Calculated properties

MEAM (force field) run on Co9Fe2Mn [P4/mmm] finished: second-order elastic constant C44 = 108.2 GPa
SevenNet-0 (machine-learned potential) run on Zn6PAs3 [R-3m] finished: second-order elastic constant C44 = 15.07 GPa
SevenNet-l3i5 (machine-learned potential) run on AlGaIn2O6 [R3] finished: second-order elastic constant C44 = 68.18 GPa, ν_H = 0.293, polycrystalline longitudinal sound velocity = 6.465 km/s, polycrystalline transverse sound velocity = 3.497 km/s, Debye temperature (elastic) = 522.0 K
PET-OMAD-S (machine-learned potential) run on Y2GaN3 [P3m1] finished: second-order elastic constant C44 = 22.89 GPa
CHGNet 0.3.0 (machine-learned potential) run on CoCdO2 [P4/mmm] (remark: not the ground state) finished: second-order elastic constant C44 = 38.60 GPa, ν_H = 0.394, polycrystalline longitudinal sound velocity = 5.487 km/s, polycrystalline transverse sound velocity = 2.297 km/s, Debye temperature (elastic) = 339.5 K
MACE-MPA-0 (machine-learned potential) run on wurtzite CdTe [P63mc], started as Cmc21 finished: second-order elastic constant C44 = 9.92 GPa, energy difference ΔE with respect to the wurtzite phase = 0.00 meV per atom, ν_H = 0.342, polycrystalline longitudinal sound velocity = 3.002 km/s, polycrystalline transverse sound velocity = 1.472 km/s, Debye temperature (elastic) = 147.9 K [measured: CdTe (F-43m): Poisson's ratio 0.4, longitudinal speed of sound 3.08 km/s, Debye temperature 158 K; CdTe (zincblende, F-43m): transverse speed of sound 1.7 km/s (300 K)]
PET-OMat-S (machine-learned potential) run on Li2AlPTe [P4/mmm] finished: second-order elastic constant C44 = 19.08 GPa, ν_H = 0.278, polycrystalline longitudinal sound velocity = 4.603 km/s, polycrystalline transverse sound velocity = 2.554 km/s, Debye temperature (elastic) = 313.6 K
PET-OMAD-S (machine-learned potential) run on Al2Ca [I4/mmm] finished: second-order elastic constant C44 = 35.41 GPa
PET-MAD-S 1.6 (machine-learned potential) run on Sc2InN3 [P-3m1] finished: second-order elastic constant C44 = 107.0 GPa, ν_H = 0.227, polycrystalline longitudinal sound velocity = 7.915 km/s, polycrystalline transverse sound velocity = 4.703 km/s, Debye temperature (elastic) = 683.1 K
MACE-MPA-0 (machine-learned potential) run on CuAgCo [P3m1] (remark: not the ground state) finished: second-order elastic constant C44 = 34.80 GPa, ν_H = 0.341, polycrystalline longitudinal sound velocity = 4.425 km/s, polycrystalline transverse sound velocity = 2.171 km/s, Debye temperature (elastic) = 302.4 K
PBE+rVV10L run on fcc Ru finished: second-order elastic constant C44 = 259.0 GPa, ν_H = 0.245, polycrystalline longitudinal sound velocity = 6.887 km/s, polycrystalline transverse sound velocity = 4.001 km/s, Debye temperature (elastic) = 552.3 K [measured: Ru (P63/mmc): longitudinal speed of sound 6530 m/s, or 6.53 km/s; Ru (hcp, P63/mmc): Poisson's ratio 0.25 (298 K, annealed), transverse speed of sound 3740 m/s, or 3.74 km/s; Ru (hexagonal, P63/mmc): Debye temperature 600 K]
MACE-MPA-0 (machine-learned potential) run on GaFe3Mn3Si [R3m] finished: second-order elastic constant C44 = 63.47 GPa